Calculated properties

1. BaPd$_5$Ge$_3$ [No. 63]: r2SCAN CIELAB lightness 79, a* (CIELAB colour) 0.00, b* 5, chroma (C*$_{ab}$) 5
2. NiPd$_2$Pt [No. 123]: r2SCAN CIELAB lightness 87, a* (CIELAB colour) 1, b* 5, chroma (C*$_{ab}$) 5
3. La$_2$InSn$_2$ [No. 127]: r2SCAN CIELAB lightness 78, a* (CIELAB colour) 1, b* 0.00, chroma (C*$_{ab}$) 1
4. LaRh$_4$Sn$_6$ [No. 121]: r2SCAN CIELAB lightness 77, a* (CIELAB colour) -2, b* 1, chroma (C*$_{ab}$) 3
5. Mg2PtZn [Pmmn]: r2SCAN CIELAB lightness 91, a* (CIELAB colour) -3, b* 7, chroma (C*$_{ab}$) 8
6. CdPaI$_2$F$_6$ [No. 65]: r2SCAN+rVV10 CIELAB lightness 67, a* (CIELAB colour) -2, b* 5, chroma (C*$_{ab}$) 5
7. YRh$_4$In$_3$ [No. 166]: r2SCAN CIELAB lightness 74, a* (CIELAB colour) 1, b* 0.00, chroma (C*$_{ab}$) 2
8. Ta3Au4 [I4/mmm]: r2SCAN CIELAB lightness 75, a* (CIELAB colour) 2, b* 2, chroma (C*$_{ab}$) 3